Computed values

An O atom (bonded to 3 In and 1 Zn; 3.53 Å from the defect) at an O vacancy holding two H (charge +2; as one H on metal and a hydroxyl; the missing O was bonded to 2 In and 1 Zn; nearest metals In at 2.1 Å, Zn at 2.1 Å, In at 2.2 Å, Ga at 2.9 Å and Zn at 3.4 Å) in amorphous InGaZnO4 (cooled at 3 K/ps) was studied in HSE06 on r²SCAN geometries (remark: such values missed their lab check; a learned potential made the glass), where its C_Q(¹⁷O) equals -2.81 MHz.